Q: What does r2SCAN meta-GGA give for Sn$_{4}$Pd$_{15}$Mn (space group P4/mmm, no. 123)?
A: The worst-axis ρ$_{0λ}$ is 47.3 ×10⁻¹⁶ Ω m² and the spin polarization of the current is 10 %.